## wurtzite GaN (P63mc), Al(Ga)-V(Ga), total magnetization (μB): 1 for q = -2, 0 for q = -3
r²SCAN results
offset ΔQ of the potential energy curve minima for charge states -2 and -3: 1.38 amu^½ Å
max. atomic displacement, -2/-3: 0.08 angstrom

## 4H-SiC, Cl(C)-N(C), 4H polytype, charge +1, spin 1/2, on the hexagonal site of C and the hexagonal site of C, about C1 symmetry, nucleus: C with 4 Si at 1.83 to 1.90 Å, 1.83 Å from the atom with the most spin
HSE results
smallest-magnitude principal value of the ¹³C hyperfine tensor: 24.2 MHz
¹³C hyperfine tensor eigenvalue with the second-largest absolute value: 24.6 MHz
largest-magnitude principal value of the ¹³C hyperfine tensor: 30.9 MHz
core contribution to A_iso(¹³C): -0.62 MHz

## Al(CH3)2 adsorbed on the mixed aluminum/scandium-terminated (111) face of Al3Sc already covered with 4.3 N(CH3)2 species per square nanometer, surface cell area 1.16 nm²
rev-vdW-DF2 results
shortest bond between an Al atom of the adsorbate and an Al atom of the surface: 2.80 angstrom
minimum adsorbate–surface Al–Sc distance: 3.01 angstrom
minimum adsorbate–surface C–Sc distance: 2.69 angstrom
minimum adsorbate–surface H–Sc distance: 2.25 angstrom
maximum Al–C bond distance in the adsorbate: 2.01 angstrom
maximum C–H bond distance in the adsorbate: 1.11 angstrom

## a-In–Ga–Zn–O with cation ratio In:Ga:Zn = 2:1:2, O atom (bonded to 2 In, 1 Ga and 1 Zn; to 1 In, 1 Ga and 1 Zn without the defect; 2.45 Å from the defect) at an O vacancy holding one H (charge -1; as H on metal; the missing O was bonded to 2 In and 1 Ga; nearest metals Ga at 1.6 Å, In at 1.6 Å, In at 2.8 Å, Ga at 3.2 Å and Zn at 3.5 Å)
HSE06 on r2SCAN geometries results
remark: such values missed their lab check; a learned potential made the glass; it may ionize in a larger cell; metals trap two of the electrons, and in HSE06 such forms are almost never as stable as charge +1
oxygen-17 quadrupolar coupling C_Q: 1.22 MHz

## monoclinic HfO2 (P21/c), C on O's site next to W on Hf's site, charge +2, on the O site with 3 Hf at 2.04 to 2.14 Å
r²SCAN results
Hf QTAIM charge (single atom, 3.2 Å from the defect centre, lower-valued of 2 site types there): 2.59 e
average Bader charge of 2 Hf atoms 3.2 Å from the defect center (higher-valued of 2 types at that distance): 2.66 e
net Bader charge of one oxygen atom located 3.3 Å from the centre of the defect: -1.33 e
net Bader charge of one oxygen atom located 3.5 Å from the centre of the defect: -1.35 e
net Bader charge of one oxygen atom located 3.7 Å from the centre of the defect: -1.28 e
net Bader charge of one oxygen atom located 3.8 Å from the centre of the defect: -1.30 e

## hexagonal MoP (P-6m2), Sn(P), chemical-potential range limited by precipitation of the pure elements or by vacancies forming spontaneously, without other compounds as competing phases
optB86b-vdW on r2SCAN geometries results
remark: not checked against measurements
Sn impurity formation energy in the Mo-rich limit, referenced to bulk Sn: 1.71 eV
Sn impurity formation energy in the P-rich limit, referenced to bulk Sn: 3.08 eV

## W diffusion along the Σ3 (112)[1-10] symmetric tilt grain boundary in fcc Rh
GGA-PBEsol results
remark: the same calculation in r2SCAN missed its lab check
relative energy of substitutional W, referenced to the most stable W state there: 0.00 eV
relative stability of the W_Rh–V_Rh pair (energy above the most stable W state there): 1.62 eV
relative energy of the W interstitial or interstitialcy, referenced to the most stable W state there: 3.04 eV

## interstitial H in amorphous In-Sn-Zn oxide (In:Sn:Zn = 1:1:1), 150-atom sample no. 3
HSE06 + transition-state theory with r2SCAN prefactors results
remark: a learned potential made the glass; the activation energy is too high, to judge by measurements on In-Ga-Zn oxides
lg(D / cm² s⁻¹) at 100 °C for q = +1: -16.6
lg(D / cm² s⁻¹) at 200 °C for q = +1: -13.8
lg(D / cm² s⁻¹) at 300 °C for q = +1: -11.9
lg(D / cm² s⁻¹) at 400 °C for q = +1: -10.6

## fluorinated wurtzite ZnO(10-10), with 11.9 F per nm², ligand transfer F* + SiF2Cl2 → Cl* + SiF3Cl, which hands Cl to a top Zn atom (originally bonded to 4 F and 1 O), 1.34 nm² cell
ωB97M-V//r2SCAN+rVV10 results
remark: r2SCAN+rVV10 missed its lab check on barriers; the surface is metastable, as it has a lower form
activation energy from the adsorbed state: 0.42 eV
saddle-point energy relative to the separated reactants: -0.05 eV
barrier for the reverse step, starting from the adsorbed products: 1.45 eV
overall energy barrier, desorption included (largest energy rise from any state to any later state): 0.42 eV

## rearranged a-Si3N4 slab with NH2 and NH species, one impact of a neutral 5 eV Cl atom, perpendicular incidence, aimed 0.1 Å off the highest Si atom, path 0.60 Å from H (0.7 Å above the top) and 0.66 Å from N (at the top), substrate at 0 K, depths from the host's highest atom, positive downward, negative above
r2SCAN molecular dynamics results
remark: the total energy wasn't well conserved; one trajectory, not a mean; a learned potential made the glass
projectile kinetic energy at 1.3 fs: 5.44 eV
projectile kinetic energy at 13.3 fs: 5.48 eV
projectile kinetic energy at 25.3 fs: 4.74 eV
projectile kinetic energy at 39.2 fs: 2.77 eV
projectile kinetic energy at 58.4 fs: 1.51 eV
projectile kinetic energy at 80.2 fs: 1.34 eV

## a-ZrO2/a-Al2O3 stack, Zr atom (bonded to 6 O at 2.00 to 2.64 Å and 1 Al at 2.89 Å; 1.8 Å from the defect's centre; 0.3 Å into the amorphous ZrO2 from the interface) at an O vacancy (charge 0; 0.5 Å into the amorphous Al2O3 from the interface) in a stack
r2SCAN ΔSCF on HSE06 geometries results
remark: atoms' shifts narrowly missed their lab check; one small model of the interface
Zr 3d core-level shift relative to the same atom in the defect-free structure: -0.78 eV

## cubic zinc-blende ZnS with 4.17% of the cations substituted by Ca, no applied stress, one SQS realization with cell contents Zn46Ca2S48
HSE06 on r2SCAN+rVV10 geometries results
remark: not checked against measurements
energy difference from the wurtzite phase, E − E_wurtzite: -0.8 meV per formula unit

## cubic AlIn3As4 (P-43m), Ir(In), ordered alloy
r2SCAN+rVV10 with HSE06 band edges results
remark: a charge may not be stable
highest thermodynamically stable charge state: 2 e
lowest stable charge state q: -1 e

## wurtzite AlN, C(N)-Ti(Al), charge +1, spin 1/2, about C3v symmetry, nucleus: Al with 4 N at 1.89 to 1.90 Å, 2.97 Å from the atom with the most spin
HSE results
²⁷Al nuclear quadrupole coupling constant (NQCC): 1.43 MHz
quadrupolar asymmetry parameter η_Q: 0.00
local spin population from Voronoi analysis: -0.002 electrons
atomic s spin population ρ_s (PAW sphere): 0.001 electrons
integrated p spin density inside the atomic PAW sphere: -0.002 electrons
N_d↑ − N_d↓ in the atom's PAW sphere: -0.001 electrons

## Zr on Mo's site beside O on S's site in free-standing monolayer 2H-MoS2
r2SCAN+rVV10 results
remark: not checked against measurements
formation energy when neutral (from hcp Zr, O2 gas, bcc Mo and α-S): -2.34 eV

## O2 dissociation (O2* → 2 O*) on Ru(0001) with 2.9 preadsorbed PF3 per nm², surface cell area 1.02 nm²
r2SCAN+rVV10//rev-vdW-DF2 results
remark: the same calculation in rev-vdW-DF2 missed its lab check on clean surfaces' barriers; any barrier to entering the layer is left out; the saddle is mainly another motion than the bond's breaking
transition-state energy referenced to the vapour-phase reactant: -1.98 eV

## surface reaction SiH3Cl* → SiH3* + Cl* on silicon-terminated tetragonal MoSi2(112) precovered with 9.7 CO/nm², surface cell area 1.24 nm²
harmonic transition-state theory on r2SCAN+rVV10//rev-vdW-DF2 results
remark: the same calculation in rev-vdW-DF2 missed its lab check on clean surfaces' barriers; the layer has a lower arrangement that the search missed; the surface itself rearranges; counts from the reactant's rearranged layer; the top may be too high, as its layer is in a higher form than the reactant's; may include a further rebuilding of the surface; only an estimate, as no saddle converged
log10 of the reactive sticking probability at 300 °C, assuming no blocking by the layer: -19.0

## corundum (Al2O3), Ge(Al)-La(Al), defect charge of -1
r²SCAN results
net Bader charge of one aluminum atom located 4.3 Å from the centre of the defect: 2.52 e

## a-In–Ga–Zn–O with cation ratio In:Ga:Zn = 2:1:3, hydroxyl's O at an O vacancy holding two H (charge +2)
r2SCAN ΔSCF results
remark: a learned potential made the glass; some sites include a lasting rearrangement of the glass
O 1s XPS BE shift variability between sites (1 SD, n = 7): 0.38 eV

## Pca2₁ Hf0.5Zr0.5O2 with 12.5% Ce on the cation sites, on a (001) polar-phase template at 0% epitaxial strain, in its own energetically favored orientation, one Hf14Zr14Ce4O64 quasirandom configuration
r²SCAN results
remark: not checked against measurements
ΔE relative to the polar Pca2_1 film: 0.0 meV per formula unit

## gaseous RuI2, name: ruthenium diiodide
binary-encounter-Bethe (BEB) theory on G0W0 levels//ωB97X-D3(BJ) results
remark: not checked against measurements
rate coefficient for ionization by electron impact (Maxwell–Boltzmann distribution, k_BT_e = 2 eV): 9.6e-16 m³/s
rate coefficient for ionization by electron impact (Maxwell–Boltzmann distribution, k_BT_e = 3 eV): 6.7e-15 m³/s
rate coefficient for ionization by electron impact (Maxwell–Boltzmann distribution, k_BT_e = 5 eV): 3.6e-14 m³/s
rate coefficient for ionization by electron impact (Maxwell–Boltzmann distribution, k_BT_e = 10 eV): 1.5e-13 m³/s

## the first transition state in the aqueous cleavage of the Si-O bond of Si(OH)3-OSi(CH3)3 (a cluster model of a silylated oxide or low-k film) by F⁻, 3 further explicit waters, etchant at 1 mol/L, associative path; at this point: Si-F forms
ωB97M-V/SMD//B3LYP-D4 results
Si–O(leaving group) Wiberg bond index: 0.64
IAO atomic charge at the Si centre: 1.89 e
IAO charge on the leaving O: -1.00 e
WBI(Si–F, forming): 0.23

## HNMe2 adsorbed on diamond(111), with one H on each top C atom, non-dissociative adsorption, θ = 1.14 nm⁻²
ωB97M-V//r2SCAN+rVV10 results
remark: not checked against measurements
E_slab+ads − E_slab − E_ads,free: -0.34 eV

## amorphous InGaZnO4 with a surface OH density of 6.9 nm⁻², band of the twist of SiH2 bonded to two O (mixed with the bend of OH bonded to two Zn; one mode per cell) at the reacting site after the step O-H* + O-SiH2(NHtBu)* → (O)2SiH2* + tBuNH2 (earlier: SiH2(NHtBu)2 binds at O-H and loses NHtBu as tBuNH2), cell area 1.2 nm²
GGA-PBEsol results
remark: such values missed their lab check in r2SCAN+rVV10; one small patch, and a learned potential made the glass; the product may have lower forms
harmonic vibrational wavenumber ν̃: 699 cm-1